Relaxed structures from a DFT study of these cases:
- an O vacancy with added 2 H near the interface of amorphous Al2O3 on SnO(001)
- an O vacancy near the interface of amorphous Al2O3 on SnO(001)

They can include metastable forms and reference structures, such as a clean host or a free molecule. Learned potentials proposed many of the starting structures, and made any amorphous part.

A periodic cell (Al50H2O122Sn48, charge +2), relaxed in r2SCAN+rVV10:
222
Lattice="10.7281 0 0 0 10.7281 0 0 0 28.4067" pbc="T T T"
Sn 1.693 2.084 1.727
Sn 7.026 2.054 1.682
Sn 4.489 4.719 1.69
Sn 9.909 4.794 1.658
Sn 7.107 7.465 1.664
Sn 9.651 10.164 1.674
Sn 1.792 7.501 1.868
Sn 4.24 10.078 1.88
O 8.494 3.442 2.73
O 5.878 6.058 2.849
O 8.564 6.127 2.8
O 0.304 8.846 2.835
O 5.59 0.692 2.87
O 0.236 0.787 2.852
O 8.265 0.777 2.942
O 3.129 3.41 2.897
O 3.197 6.097 2.868
O 0.53 6.165 2.934
O 5.669 8.731 2.869
O 8.357 8.813 2.926
O 2.901 0.737 3.009
O 5.811 3.371 2.958
O 0.44 3.47 2.964
O 2.981 8.76 3.187
Sn 9.707 2.126 3.991
Sn 1.819 4.757 4.043
Sn 7.211 4.75 3.954
Sn 9.766 7.472 3.997
Sn 6.995 10.122 4.03
Sn 4.381 2.078 4.059
Sn 4.485 7.365 4.074
Sn 1.543 10.172 4.098
Sn 7.059 2.025 6.543
Sn 4.517 4.702 6.543
Sn 9.881 4.721 6.537
Sn 1.685 2.027 6.553
Sn 1.742 7.39 6.552
Sn 7.12 7.412 6.563
Sn 4.286 10.061 6.554
Sn 9.635 10.071 6.574
O 0.243 0.687 7.697
O 5.61 0.676 7.671
O 3.138 3.359 7.666
O 8.515 3.372 7.651
O 3.184 6.041 7.681
O 8.553 6.061 7.681
O 0.293 8.728 7.673
O 5.663 8.736 7.688
O 2.926 0.677 7.777
O 8.285 0.708 7.809
O 0.454 3.363 7.804
O 5.826 3.353 7.801
O 0.51 6.051 7.771
O 5.87 6.052 7.757
O 2.983 8.719 7.824
O 8.339 8.746 7.854
Sn 4.373 2.009 8.825
Sn 9.733 2.032 8.839
Sn 1.839 4.702 8.837
Sn 7.212 4.704 8.831
Sn 4.43 7.385 8.834
Sn 1.593 10.054 8.849
Sn 9.794 7.382 8.864
Sn 6.949 10.087 8.883
Sn 4.582 4.931 11.126
Sn 9.924 4.554 11.299
Sn 1.543 1.665 11.354
Sn 1.811 7.399 11.416
Sn 9.523 9.984 11.447
H 4.062 2.509 11.452
Sn 7.074 7.27 11.469
Sn 4.28 9.903 11.702
Sn 6.996 1.911 11.759
O 3.939 3.114 12.213
O 3.258 5.967 12.392
O 8.64 5.977 12.427
O 0.115 0.594 12.472
O 0.647 3.241 12.497
O 8.662 3.288 12.523
O 6.016 5.628 12.506
O 0.262 8.645 12.477
O 0.598 5.963 12.562
O 5.651 8.481 12.731
O 8.207 0.543 12.819
O 8.341 8.595 12.783
O 5.494 0.45 12.93
O 2.783 0.652 12.882
O 2.939 8.613 12.963
H 6.313 2.916 13.322
Sn 9.835 7.262 13.497
Sn 1.901 4.593 13.56
Sn 9.81 1.95 13.805
Sn 7.364 4.612 13.81
Sn 4.34 7.223 13.969
Sn 6.971 9.876 13.972
Sn 1.506 9.966 13.959
Sn 4.233 1.823 14.084
O 10.584 4.531 15.582
Al 10.481 6.502 15.924
O 1.601 6.204 16.033
O 3.186 8.699 16.247
Al 1.428 4.5 16.597
O 0.202 8.155 16.65
O 2.688 3.458 16.935
O 8.999 5.997 16.884
Al 2.007 7.665 16.941
O 3.55 0.729 17.025
Al 9.586 4.323 17.054
O 0.644 1.6 17.194
O 8.959 10.713 17.239
Al 3.912 9.825 17.381
O 8.707 2.892 17.487
Al 2.348 1.874 17.559
O 5.908 3.962 17.621
Al 9.921 9.229 17.61
Al 9.794 1.454 17.808
O 8.35 8.475 17.898
O 5.683 9.392 17.895
O 0.318 4.669 18.033
Al 7.379 10.168 18.113
Al 7.057 2.883 18.318
Al 8.385 6.79 18.345
O 4.274 6.854 18.36
O 6.756 1.164 18.642
O 1.725 7.101 18.617
O 6.752 6.568 18.802
Al 5.568 7.881 18.878
O 2.919 9.536 18.873
Al 5.882 5.015 19.005
O 10.726 9.371 19.191
Al 0.538 5.874 19.36
O 9.639 1.185 19.523
O 2.41 1.802 19.454
O 9.488 6.147 19.552
Al 3.299 6.16 19.608
O 7.203 3.995 19.756
Al 1.585 8.542 19.862
O 7.725 10.05 19.904
Al 2.995 0.179 20.001
O 1.991 4.959 20.057
O 4.65 5.155 20.313
Al 6.486 0.706 20.419
Al 9.554 10.018 20.42
O 4.609 0.504 20.632
Al 2.196 3.22 20.593
O 5.723 8.355 20.622
O 0.587 7.218 20.755
O 3.043 7.364 20.94
Al 10.049 1.967 20.997
O 1.935 9.901 21.091
Al 9.447 6.623 21.335
O 8.97 8.408 21.276
O 6.314 2.234 21.353
O 0.685 2.96 21.399
Al 7.324 3.815 21.547
Al 7.257 8.94 21.49
O 3.637 3.122 21.641
O 10.115 0.345 21.77
O 8.932 3.087 21.78
Al 4.512 7.879 21.849
Al 4.696 1.76 21.923
O 7.904 5.74 21.854
Al 4.384 4.792 22.128
Al 1.521 6.371 22.056
O 6.911 10.621 22.052
O 10.632 5.502 22.287
O 5.023 6.431 22.645
O 2.687 5.231 22.823
Al 2.137 9.387 22.76
Al 10.165 3.84 22.894
O 6.046 4.255 22.935
O 3.902 9.155 22.923
O 6.912 8.175 23.046
Al 6.755 6.279 23.098
O 1.53 7.765 23.215
Al 10.549 0.527 23.49
O 4.428 1.036 23.499
Al 7.419 0.556 23.572
O 10.61 2.257 23.824
O 1.404 10.555 23.804
O 7.326 2.219 24.071
O 8.989 10.644 24.069
O 9.148 4.332 24.293
Al 4.708 9.914 24.321
Al 5.893 3.294 24.626
O 4.034 3.611 24.576
Al 2.702 4.772 24.568
O 7.166 6.56 24.803
O 6.45 10.34 24.779
Al 1.483 7.377 24.933
Al 6.961 8.374 24.862
Al 3.769 1.775 25.045
O 1.106 4.259 25.123
O 5.165 8.347 25.229
Al 8.404 2.926 25.403
O 2.933 6.374 25.375
O 10.696 6.666 25.437
Al 0.535 2.501 25.507
O 3.634 10.559 25.582
O 2.135 1.787 25.656
Al 10.113 4.972 25.653
O 5.328 1.976 25.839
O 1.46 8.86 25.781
Al 1.713 10.684 25.771
O 10.72 0.549 25.9
O 7.003 3.97 25.857
Al 9.126 10.546 25.859
O 8.5 8.806 25.974
Al 7.088 5.652 26.317
Al 4.35 7.154 26.285
Al 6.345 0.681 26.393
O 8.05 1.132 26.378
O 9.894 3.261 26.392
Al 9.615 7.498 26.642
O 8.794 5.918 26.825
O 5.582 6.176 26.98
Al 3.906 9.95 27.345
O 3.445 8.194 27.418
Al 1.617 8.656 27.578
O 2.156 10.374 27.644
O 5.547 10.452 27.563
O 10.693 8.117 27.859

A periodic cell (Al50H2O122Sn48, charge +2), relaxed in r2SCAN+rVV10:
222
Lattice="10.7281 0 0 0 10.7281 0 0 0 28.4067" pbc="T T T"
Sn 9.987 4.713 1.641
Sn 1.78 2.03 1.716
Sn 7.111 1.975 1.675
Sn 4.569 4.671 1.679
Sn 7.148 7.389 1.654
Sn 9.701 10.09 1.662
Sn 1.832 7.448 1.848
Sn 4.293 10.036 1.871
O 8.592 3.353 2.719
O 0.317 0.719 2.818
O 8.621 6.037 2.764
O 3.255 6.059 2.835
O 0.335 8.78 2.841
O 5.663 0.63 2.869
O 5.909 3.308 2.935
O 3.228 3.374 2.887
O 5.937 5.998 2.877
O 0.587 6.097 2.925
O 5.704 8.673 2.851
O 8.392 8.721 2.908
O 2.976 0.703 3.025
O 8.339 0.692 2.955
O 0.533 3.402 2.961
O 3.014 8.716 3.164
Sn 7.295 4.673 3.94
Sn 9.797 2.046 3.979
Sn 1.898 4.705 4.028
Sn 9.811 7.387 3.979
Sn 7.054 10.042 4.022
Sn 4.466 2.033 4.051
Sn 4.525 7.319 4.06
Sn 1.6 10.117 4.085
Sn 7.161 1.93 6.516
Sn 1.794 1.963 6.539
Sn 9.971 4.598 6.522
Sn 4.598 4.671 6.508
Sn 1.795 7.325 6.544
Sn 7.174 7.306 6.516
Sn 9.739 9.95 6.546
Sn 4.375 10.035 6.536
O 8.618 3.238 7.64
O 3.236 3.34 7.628
O 8.615 5.929 7.618
O 5.735 8.686 7.638
O 0.358 0.584 7.654
O 5.726 0.62 7.702
O 5.924 3.307 7.722
O 3.24 6.009 7.664
O 0.351 8.62 7.712
O 8.396 0.561 7.761
O 3.043 0.661 7.784
O 0.566 3.262 7.823
O 0.576 5.942 7.777
O 5.931 6.003 7.773
O 8.401 8.6 7.801
O 3.055 8.691 7.756
Sn 9.838 1.904 8.812
Sn 4.482 2 8.817
Sn 1.942 4.635 8.817
Sn 7.29 4.615 8.804
Sn 4.492 7.349 8.819
Sn 9.834 7.253 8.843
Sn 1.698 9.998 8.838
Sn 7.049 9.97 8.824
Sn 4.501 4.644 11.214
Sn 7.268 1.688 11.309
Sn 9.975 4.409 11.275
Sn 1.919 7.332 11.344
Sn 9.792 9.859 11.258
Sn 1.871 1.81 11.377
Sn 4.353 10.073 11.635
Sn 6.952 7.206 11.763
O 0.381 0.486 12.35
O 8.627 2.988 12.389
O 3.417 3.242 12.365
O 0.689 5.876 12.434
O 0.314 8.523 12.413
O 8.412 0.319 12.465
O 0.622 3.157 12.548
O 8.684 5.659 12.503
O 3.458 6.031 12.459
H 6.059 4.084 12.57
O 5.784 0.843 12.725
O 8.394 8.402 12.668
O 2.938 8.699 12.756
O 5.653 8.795 12.77
O 3.025 0.649 12.948
Sn 9.909 7.111 13.403
Sn 2.006 4.545 13.573
Sn 9.942 1.807 13.667
O 6.455 6.391 13.761
Sn 1.54 9.979 13.849
Sn 7.134 10.012 13.818
Sn 4.377 1.986 13.949
Sn 7.502 4.351 13.853
Sn 4.2 7.434 14.064
H 6.854 6.897 14.486
O 10.505 4.56 15.587
Al 10.419 6.53 15.907
O 1.525 6.261 16.048
O 3.104 8.759 16.292
Al 1.36 4.544 16.566
O 0.108 8.203 16.631
O 8.914 6.049 16.86
Al 1.9 7.729 16.941
O 2.623 3.518 16.953
O 3.493 0.793 17.065
Al 9.516 4.374 17.057
O 8.888 0.046 17.244
O 0.581 1.652 17.204
Al 3.843 9.889 17.407
O 8.641 2.946 17.508
Al 2.283 1.934 17.573
O 5.854 4.042 17.607
Al 9.848 9.287 17.601
Al 9.728 1.511 17.815
O 8.279 8.533 17.884
O 5.619 9.441 17.895
O 0.254 4.734 18.022
Al 7.312 10.23 18.118
Al 6.983 2.95 18.32
Al 8.33 6.847 18.336
O 4.256 6.852 18.38
O 6.687 1.226 18.649
O 1.676 7.16 18.621
O 6.709 6.633 18.822
Al 5.514 7.935 18.89
O 2.871 9.583 18.902
Al 5.799 5.095 18.995
O 10.664 9.421 19.181
Al 0.48 5.928 19.352
O 9.58 1.228 19.53
O 2.34 1.858 19.472
O 9.432 6.206 19.542
Al 3.238 6.203 19.617
O 7.118 4.057 19.757
Al 1.527 8.596 19.869
O 7.66 10.104 19.904
Al 2.932 0.237 20.016
O 1.923 5.012 20.067
O 4.583 5.195 20.331
Al 6.423 0.763 20.425
Al 9.495 10.075 20.413
O 4.548 0.558 20.643
Al 2.131 3.274 20.609
O 5.661 8.412 20.631
O 0.527 7.271 20.754
O 2.984 7.415 20.943
Al 9.984 2.019 21
O 1.866 9.956 21.101
Al 9.388 6.677 21.329
O 8.911 8.463 21.27
O 6.252 2.288 21.362
O 0.619 3.014 21.414
Al 7.259 3.873 21.542
Al 7.2 8.994 21.491
O 3.57 3.171 21.659
O 10.052 0.397 21.772
O 8.866 3.141 21.778
Al 4.636 1.813 21.933
O 7.846 5.794 21.853
Al 4.45 7.928 21.854
Al 4.325 4.843 22.137
Al 1.459 6.419 22.054
O 6.857 10.675 22.056
O 10.57 5.554 22.286
O 4.966 6.485 22.655
O 2.626 5.283 22.829
Al 2.076 9.437 22.766
Al 10.105 3.89 22.892
O 5.99 4.309 22.943
O 3.842 9.205 22.928
O 6.862 8.228 23.05
Al 6.701 6.332 23.101
O 1.47 7.814 23.216
Al 10.493 0.577 23.487
O 4.374 1.083 23.508
Al 7.37 0.606 23.575
O 10.548 2.304 23.833
O 1.345 10.605 23.813
O 7.272 2.268 24.076
O 8.938 10.692 24.077
O 9.095 4.382 24.296
Al 4.656 9.966 24.321
Al 5.841 3.345 24.63
O 3.979 3.66 24.582
Al 2.645 4.819 24.57
O 7.12 6.612 24.806
O 6.399 10.39 24.782
Al 1.429 7.424 24.932
Al 6.913 8.425 24.865
Al 3.715 1.825 25.052
O 1.054 4.304 25.132
O 5.117 8.397 25.228
Al 8.353 2.975 25.403
O 2.88 6.422 25.374
O 10.645 6.713 25.438
Al 0.48 2.545 25.514
O 3.581 10.604 25.587
O 2.082 1.833 25.665
Al 10.063 5.018 25.657
Al 1.66 0.003 25.778
O 5.275 2.027 25.845
O 1.408 8.906 25.783
O 10.67 0.596 25.922
O 6.952 4.019 25.861
Al 9.076 10.595 25.866
O 8.456 8.854 25.986
Al 7.041 5.701 26.318
Al 4.302 7.197 26.276
Al 6.296 0.733 26.391
O 8 1.181 26.38
O 9.84 3.308 26.397
Al 9.571 7.542 26.65
O 8.746 5.963 26.832
O 5.532 6.221 26.976
Al 3.862 9.99 27.34
O 3.401 8.235 27.411
Al 1.579 8.689 27.574
O 5.5 10.501 27.562
O 2.113 10.408 27.658
O 10.663 8.138 27.87

A periodic cell (Al50H2O122Sn48, charge +2), relaxed in r2SCAN+rVV10:
222
Lattice="10.7281 0 0 0 10.7281 0 0 0 28.4067" pbc="T T T"
Sn 7.153 2.045 1.643
Sn 10.024 4.778 1.619
Sn 7.186 7.46 1.626
Sn 9.768 10.143 1.64
Sn 1.826 2.066 1.703
Sn 4.588 4.724 1.657
Sn 1.868 7.484 1.857
Sn 4.338 10.079 1.855
O 8.625 3.429 2.704
O 8.649 6.112 2.738
O 5.715 0.691 2.839
O 0.372 0.764 2.823
O 3.282 6.093 2.85
O 5.963 6.063 2.835
O 0.385 8.829 2.846
O 8.392 0.766 2.915
O 0.568 3.446 2.933
O 3.257 3.412 2.881
O 5.94 3.372 2.909
O 0.611 6.14 2.935
O 5.759 8.737 2.854
O 8.444 8.794 2.883
O 3.03 0.745 3.021
O 3.062 8.748 3.166
Sn 7.321 4.744 3.908
Sn 4.515 2.085 4.028
Sn 9.836 2.106 3.954
Sn 1.925 4.739 4.021
Sn 4.573 7.367 4.048
Sn 9.841 7.447 3.964
Sn 7.111 10.116 3.99
Sn 1.657 10.162 4.081
Sn 1.849 2.02 6.514
Sn 7.214 2.029 6.467
Sn 4.614 4.739 6.495
Sn 9.99 4.666 6.496
Sn 1.859 7.374 6.513
Sn 7.226 7.391 6.489
Sn 9.831 10.025 6.497
Sn 4.465 10.106 6.493
O 5.813 0.711 7.641
O 3.26 3.394 7.624
O 8.631 6.008 7.615
O 5.814 8.765 7.636
O 0.441 0.634 7.665
O 3.125 0.706 7.742
O 8.49 0.663 7.677
O 8.636 3.33 7.651
O 5.957 3.404 7.694
O 0.598 5.997 7.725
O 3.275 6.072 7.688
O 5.952 6.091 7.747
O 0.456 8.686 7.683
O 3.143 8.744 7.711
O 8.503 8.692 7.741
O 0.575 3.307 7.779
Sn 9.877 1.965 8.78
Sn 4.553 2.06 8.79
Sn 1.949 4.684 8.802
Sn 7.311 4.703 8.777
Sn 9.899 7.335 8.797
Sn 4.551 7.429 8.784
Sn 1.792 10.053 8.793
Sn 7.152 10.074 8.781
Sn 10.055 4.46 11.219
Sn 1.874 7.31 11.24
Sn 7.203 7.379 11.241
Sn 2.018 1.88 11.332
Sn 4.626 4.794 11.26
Sn 9.919 9.973 11.293
Sn 4.38 10.008 11.366
Sn 7.404 1.869 11.464
H 6.3 3.786 12.098
O 8.625 5.834 12.272
O 0.563 0.537 12.372
O 0.582 5.876 12.376
O 3.243 6.05 12.408
O 8.787 3.124 12.492
O 0.765 3.204 12.494
O 3.584 3.347 12.508
O 5.926 6.237 12.518
O 0.425 8.55 12.478
O 3.111 8.7 12.474
O 8.525 0.381 12.553
O 8.489 8.437 12.609
O 5.834 9.056 12.56
O 3.291 0.648 12.746
O 6.168 1.488 13.392
Sn 9.914 7.12 13.383
Sn 7.292 4.7 13.502
Sn 2.041 4.638 13.564
Sn 10.138 1.932 13.72
Sn 4.516 7.42 13.713
Sn 1.752 9.936 13.737
Sn 7.369 9.817 13.822
H 6.725 1.797 14.124
Sn 4.148 2.042 14.127
O 10.453 4.502 15.599
Al 10.375 6.484 15.918
O 1.475 6.21 16.066
O 3.052 8.752 16.35
Al 1.321 4.486 16.563
O 0.073 8.169 16.622
O 2.548 3.387 16.9
O 8.903 6.004 16.895
Al 1.86 7.681 16.959
Al 9.487 4.327 17.092
O 0.51 1.568 17.248
O 8.842 10.722 17.266
O 8.581 2.906 17.511
Al 3.828 9.743 17.542
O 5.767 3.973 17.631
Al 9.828 9.244 17.626
O 3.377 0.67 17.771
Al 2.148 1.932 17.754
Al 9.652 1.465 17.855
O 8.269 8.481 17.927
O 5.606 9.347 17.933
O 0.24 4.652 18.042
Al 7.287 10.159 18.16
Al 6.92 2.911 18.351
O 4.285 6.67 18.441
Al 8.31 6.795 18.372
O 1.655 7.067 18.633
O 6.659 1.172 18.658
O 6.697 6.575 18.863
Al 5.482 7.849 18.946
Al 5.706 5.071 18.996
O 2.961 9.298 19.033
O 10.655 9.385 19.194
Al 0.452 5.867 19.375
O 9.53 1.209 19.569
O 2.166 1.888 19.61
O 9.409 6.134 19.569
Al 3.198 6.117 19.679
Al 2.956 0.224 19.815
O 7.058 4.025 19.764
Al 1.529 8.528 19.921
O 7.634 10.064 19.938
O 1.864 4.952 20.13
Al 6.382 0.729 20.442
O 4.54 5.113 20.401
Al 9.482 10.026 20.443
O 4.513 0.535 20.616
O 5.629 8.349 20.671
Al 2.05 3.252 20.762
O 0.492 7.227 20.768
Al 9.928 1.99 21.049
O 2.942 7.328 21
O 1.849 9.956 21.066
O 8.884 8.421 21.288
O 6.196 2.254 21.38
Al 9.354 6.635 21.355
O 0.526 3.014 21.549
Al 7.169 8.956 21.518
Al 7.198 3.843 21.55
O 10.011 0.363 21.804
O 3.514 3.124 21.755
O 8.798 3.11 21.811
Al 4.577 1.751 21.937
O 7.802 5.762 21.869
Al 4.408 7.879 21.892
Al 1.421 6.398 22.088
O 6.81 10.638 22.077
Al 4.288 4.795 22.205
O 10.523 5.542 22.334
O 4.927 6.445 22.712
Al 2.048 9.45 22.734
Al 10.055 3.862 22.918
O 2.571 5.247 22.871
O 3.808 9.175 22.94
O 5.965 4.276 22.981
Al 6.67 6.294 23.13
O 6.84 8.192 23.078
O 1.437 7.817 23.223
Al 10.451 0.541 23.52
O 4.34 1.037 23.526
Al 7.337 0.57 23.593
O 1.312 10.584 23.825
O 10.453 2.262 23.901
O 7.241 2.228 24.108
O 8.9 10.641 24.104
O 9.06 4.362 24.332
Al 4.621 9.935 24.33
O 3.947 3.637 24.61
Al 2.603 4.789 24.611
Al 5.814 3.312 24.655
O 7.092 6.58 24.834
O 6.366 10.357 24.803
Al 1.396 7.412 24.935
Al 6.883 8.393 24.889
Al 3.68 1.796 25.062
O 1.018 4.265 25.177
O 5.085 8.367 25.246
Al 8.332 2.945 25.419
O 2.841 6.4 25.397
O 10.621 6.686 25.463
Al 0.437 2.508 25.555
O 3.547 10.571 25.601
O 2.046 1.8 25.679
Al 10.036 4.989 25.689
O 1.37 8.881 25.808
Al 1.629 10.7 25.789
O 5.237 1.994 25.863
O 6.924 3.983 25.891
Al 9.042 10.559 25.892
O 10.639 0.555 25.959
O 8.425 8.82 26.02
Al 7.014 5.667 26.341
Al 4.273 7.166 26.291
Al 6.266 0.701 26.4
O 7.969 1.144 26.41
O 9.803 3.282 26.44
Al 9.547 7.513 26.676
O 8.718 5.936 26.865
O 5.504 6.194 27.002
Al 3.834 9.961 27.341
O 3.377 8.208 27.428
Al 1.552 8.663 27.592
O 5.472 10.474 27.578
O 2.091 10.38 27.682
O 10.639 8.103 27.905

A periodic cell (Al50H2O122Sn48, charge +2), relaxed in r2SCAN+rVV10:
222
Lattice="10.7281 0 0 0 10.7281 0 0 0 28.4067" pbc="T T T"
Sn 7.085 2.171 1.618
Sn 4.526 4.87 1.641
Sn 9.971 4.875 1.609
Sn 7.16 7.578 1.605
Sn 9.715 10.24 1.635
Sn 1.752 2.193 1.691
Sn 4.275 10.227 1.842
Sn 1.831 7.609 1.869
O 8.552 3.524 2.68
O 8.613 6.21 2.717
O 5.643 0.838 2.807
O 0.302 0.865 2.794
O 3.182 3.552 2.838
O 3.243 6.246 2.85
O 5.926 6.206 2.805
O 0.35 8.928 2.836
O 5.718 8.883 2.782
O 8.327 0.859 2.851
O 0.496 3.546 2.925
O 5.869 3.516 2.864
O 0.575 6.238 2.886
O 8.406 8.89 2.879
O 2.963 0.881 2.989
O 3.031 8.903 3.13
Sn 9.762 2.205 3.939
Sn 7.263 4.865 3.892
Sn 4.45 2.231 4.006
Sn 1.865 4.857 4.012
Sn 4.554 7.517 4.029
Sn 9.801 7.544 3.961
Sn 7.052 10.236 3.966
Sn 1.602 10.29 4.071
Sn 1.769 2.138 6.463
Sn 7.142 2.164 6.48
Sn 9.926 4.779 6.473
Sn 4.592 4.896 6.469
Sn 1.849 7.526 6.481
Sn 7.222 7.538 6.503
Sn 9.756 10.13 6.498
Sn 4.403 10.258 6.485
O 3.196 3.544 7.521
O 0.355 0.747 7.592
O 5.721 0.87 7.642
O 8.571 3.444 7.643
O 0.591 6.109 7.634
O 8.627 6.136 7.615
O 0.421 8.794 7.624
O 5.799 8.929 7.582
O 8.4 0.772 7.666
O 3.033 0.862 7.708
O 0.515 3.424 7.722
O 5.884 3.558 7.679
O 3.263 6.223 7.665
O 5.943 6.246 7.707
O 3.115 8.897 7.693
O 8.468 8.818 7.805
Sn 1.899 4.819 8.712
Sn 9.832 2.075 8.775
Sn 4.447 2.22 8.768
Sn 7.269 4.84 8.777
Sn 9.909 7.447 8.802
Sn 4.538 7.585 8.776
Sn 1.721 10.19 8.789
Sn 7.076 10.218 8.782
H 2.53 4.023 11.005
Sn 7.151 1.909 11.3
Sn 9.982 4.475 11.277
Sn 4.797 5.131 11.253
Sn 7.248 7.571 11.3
Sn 2.005 7.573 11.404
Sn 9.845 9.985 11.419
Sn 4.476 10.276 11.427
O 3.006 3.774 11.835
Sn 1.929 1.653 11.922
O 8.697 5.926 12.333
H 5.813 3.809 12.362
O 0.682 5.882 12.407
O 5.83 8.91 12.366
O 8.42 0.599 12.455
O 5.774 0.828 12.524
O 8.475 3.278 12.452
O 0.428 8.516 12.464
O 0.483 3.127 12.592
O 3.389 6.33 12.604
O 6.086 6.303 12.556
O 0.334 0.421 12.742
O 8.52 8.629 12.704
O 3.127 9.13 12.784
Sn 9.922 7.193 13.388
Sn 2.022 4.707 13.474
Sn 7.271 4.746 13.569
Sn 7.032 10.22 13.684
Sn 9.754 1.957 13.754
Sn 4.638 7.646 13.786
O 2.603 1.264 13.94
Sn 1.637 10.034 14.167
Sn 3.969 2.15 15.32
O 10.449 4.421 15.551
Al 10.36 6.414 15.856
O 1.482 6.114 16.047
Al 1.315 4.383 16.427
O 3.086 8.61 16.366
O 2.497 3.141 16.671
O 0.067 8.056 16.664
O 8.927 5.899 16.887
Al 1.849 7.587 16.925
O 3.43 0.697 16.953
Al 9.514 4.229 17.055
O 0.459 1.41 17.276
O 8.81 10.622 17.262
Al 3.826 9.75 17.418
O 8.568 2.843 17.526
Al 9.809 9.153 17.615
Al 2.102 1.699 17.656
O 5.641 3.817 17.693
Al 9.586 1.369 17.848
O 8.251 8.384 17.926
O 5.57 9.307 17.924
O 0.315 4.519 17.981
Al 7.267 10.074 18.131
Al 8.326 6.692 18.346
Al 6.901 2.825 18.35
O 4.29 6.622 18.424
O 1.681 7.038 18.625
O 6.635 1.087 18.652
O 6.705 6.474 18.822
Al 5.513 7.775 18.898
O 2.83 9.551 18.896
Al 5.705 4.985 19.006
O 10.635 9.304 19.196
Al 0.491 5.765 19.316
O 2.333 1.727 19.47
O 9.445 6.025 19.532
O 9.482 1.105 19.566
O 7.072 3.956 19.742
Al 3.224 6.079 19.672
Al 1.49 8.469 19.877
O 7.619 9.968 19.914
O 1.924 4.859 20.035
Al 2.91 0.107 20.098
Al 6.41 0.635 20.44
O 4.554 5.066 20.4
Al 9.461 9.949 20.432
Al 2.114 3.154 20.64
O 5.64 8.266 20.637
O 4.529 0.438 20.673
O 0.515 7.123 20.752
Al 9.938 1.893 21.026
O 2.97 7.317 20.952
O 1.835 9.817 21.124
Al 9.37 6.535 21.317
O 8.887 8.322 21.26
O 6.239 2.172 21.352
O 0.589 2.877 21.385
Al 7.228 3.771 21.532
Al 7.177 8.864 21.498
O 3.542 3.033 21.683
O 10.035 0.27 21.788
O 8.834 3.037 21.787
O 7.815 5.675 21.845
Al 4.438 7.804 21.885
Al 4.636 1.7 21.957
Al 1.407 6.304 22.097
O 6.846 10.554 22.063
Al 4.297 4.715 22.192
O 10.535 5.428 22.302
O 4.933 6.362 22.699
O 2.584 5.161 22.838
Al 2.055 9.309 22.797
Al 10.054 3.778 22.923
O 5.973 4.185 22.948
O 3.822 9.093 22.94
Al 6.68 6.21 23.113
O 6.832 8.105 23.052
O 1.437 7.695 23.243
Al 10.477 0.462 23.517
O 4.364 0.969 23.521
Al 7.349 0.489 23.588
O 10.53 2.2 23.826
O 1.336 10.497 23.819
O 7.25 2.152 24.086
O 8.915 10.572 24.082
O 9.058 4.27 24.321
Al 4.633 9.848 24.346
Al 5.822 3.231 24.644
O 3.96 3.556 24.572
Al 2.617 4.71 24.595
O 7.106 6.495 24.81
O 6.378 10.274 24.785
Al 6.889 8.308 24.874
Al 1.401 7.314 24.971
Al 3.695 1.707 25.063
O 1.022 4.197 25.141
O 5.093 8.278 25.222
Al 8.323 2.852 25.433
O 2.855 6.312 25.393
Al 0.456 2.438 25.519
O 10.613 6.601 25.453
O 3.566 10.507 25.603
O 2.059 1.732 25.661
Al 10.028 4.908 25.683
O 1.393 8.802 25.802
Al 1.646 10.624 25.798
O 10.647 0.491 25.891
O 5.253 1.92 25.855
O 6.925 3.906 25.876
Al 9.055 10.477 25.875
O 8.424 8.741 25.983
Al 7.015 5.59 26.328
Al 4.277 7.105 26.298
Al 6.279 0.622 26.394
O 7.983 1.074 26.378
O 9.817 3.192 26.409
Al 9.535 7.434 26.665
O 8.717 5.849 26.841
O 5.51 6.121 26.977
O 3.388 8.153 27.425
Al 3.84 9.909 27.387
O 5.506 10.365 27.545
Al 1.549 8.602 27.616
O 2.079 10.328 27.652
O 10.619 8.059 27.863
